Computed values

[PET-MAD-S 1.6 (machine-learned potential)] YScGaN₃ (space group #156): single-crystal elastic constant C44 = 85.50 GPa
[MACE-MPA-0 (machine-learned potential)] Ga₂AlN₂P (space group #156): single-crystal elastic constant C44 = 52.50 GPa, Poisson's ratio ν_H in the Hill approximation = 0.275, empirical Vickers hardness estimate = 8.538 GPa, longitudinal sound speed in the polycrystalline material = 6.369 km/s, transverse sound velocity v_t of the polycrystalline aggregate = 3.549 km/s, Θ_D (elastic) = 489.4 K
[MACE-MPA-0 (machine-learned potential)] CoAgSi₂ (space group #31) (remark: without LO-TO splitting): ω_max(Γ) = 366 cm^-1
[MACE-MPA-0 (machine-learned potential)] ZrVSiN (space group R3m) (remark: without LO-TO splitting): ω_max(Γ) = 328 cm^-1